{"formula": "Ge2SbGaS5", "sg": "P3m1, #156", "xc": "MACE-MPA-0 (machine-learned potential)", "remark": "doubtful: it includes the strain energy of another functional's geometry", "E_form [eV per atom]": -0.27}
{"formula": "Hf6MoGa2", "sg": "P-62m", "xc": "PBEsol", "density ρ [g/cm3]": 12.44, "mean nearest-neighbor separation [Å]": 2.775, "unit-cell edge length a [Å]": 7.515, "c lattice constant [Å]": 3.566, "mean distance between the molybdenum site and the 6 closest atoms [Å]": 2.656}
{"formula": "defect chalcopyrite zinc gallium selenide", "case": "+1% biaxial strain in the (001) plane", "expt.": "unstrained ZnGa2Se4 (defect chalcopyrite, I-4): a = 5.496, c = 10.99 Å (298 K, structure assignment uncertain), density 5.21 g/cm³ (structure type marked uncertain)", "xc": "PBE", "unit-cell edge length a [Å]": 5.686, "c lattice constant [Å]": 10.97, "density ρ [g/cm3]": 4.878, "mean nearest-neighbor separation [Å]": 2.464, "minimum first-shell distance around Zn [Å]": 2.506, "longest Zn–X distance (X = first-shell neighbor) [Å]": 2.506}
{"formula": "Li2Al", "sg": "Cmcm, #63", "xc": "PW91", "density of states within about 0.2 eV of the Fermi energy [states/eV per atom]": 0.261}
{"formula": "RbAgF3", "sg": "I4/mcm, #140", "xc": "PBEsol", "remark": "doubtful: it includes the strain energy of another functional's geometry", "E_form [eV per atom]": -1.84}
{"formula": "Fe2Co5Cu3", "sg": "P3m1, #156", "xc": "EAM (force field)", "lowest zone-center optical phonon frequency (negative if imaginary) [cm⁻¹]": 35.75}
{"formula": "wurtzite indium(III) arsenide", "case": "-0.5% biaxial strain in the (11-20) plane", "expt.": "unstrained InAs (wurtzite, P63mc): a = 4.274 Å; unstrained InAs (zincblende, F-43m): density 5.667 g/cm³", "xc": "PBEsol", "unit-cell edge length a [Å]": 4.286, "c lattice constant [Å]": 7.027, "density ρ [g/cm3]": 5.610, "mean nearest-neighbor separation [Å]": 2.629, "minimum first-shell distance around As [Å]": 2.629, "longest As–X distance (X = first-shell neighbor) [Å]": 2.636}
{"formula": "Co3Pt3Fe2", "sg": "R3m", "xc": "MACE-MPA-0 (machine-learned potential)", "remark": "without LO-TO splitting", "highest phonon wavenumber at q = 0 (without LO–TO splitting) [cm⁻¹]": 220}
{"formula": "SrSe (strontium selenide)", "sg": "Fm-3m, #225", "case": "+3.6% shear strain between [001] and [110]", "expt.": "unstrained SrSe (NaCl structure, Fm-3m): smallest direct gap 4.47 eV (2 K, at X)", "xc": "LDA", "calculated direct gap E_g,dir [eV]": 2.400}
{"formula": "Ba2ScNbSe6", "sg": "Fm-3m, #225", "xc": "MACE-MPA-0 (machine-learned potential)", "G_VRH [GPa]": 14.55, "Young's modulus (Voigt–Reuss–Hill average) [GPa]": 39.57, "C11 [GPa]": 79.95, "C12 [GPa]": 30.60, "C44 [GPa]": 10.07, "Voigt-Reuss-Hill Poisson ratio ν_VRH": 0.360}
{"formula": "Zr2SeTe3", "sg": "P3m1", "xc": "rev-vdW-DF2", "unit-cell edge length a [Å]": 3.853, "c lattice constant [Å]": 13.57, "density ρ [g/cm3]": 6.129, "mean nearest-neighbor separation [Å]": 2.850, "minimum first-shell distance around Zr [Å]": 2.711, "longest Zr–X distance (X = first-shell neighbor) [Å]": 2.952}
{"formula": "ScInGa2O6", "sg": "R3, #146", "xc": "PBEsol", "bulk modulus [GPa]": 195}